At the r²SCAN+rVV10 level, Hf(OiPr)4 adsorbed on Ru(0001), with a full layer of H in fcc hollows (undissociated, 0.63 molecules/nm²) shows a net Bader charge on the adsorbate of 0.01 e and a work function change on adsorption of -0.78 eV. According to rev-vdW-DF2, Mo(C₆H₆) on O-precovered Mo(110) (10.7 O/nm²) (surface cell area 1.12 nm²) (remark: the layer has a lower arrangement that the search missed) has a net Bader charge on the adsorbate of 0.70 e, a work function change on adsorption of -1.35 eV and a highest harmonic wavenumber of the adsorbate of 3125 cm-1.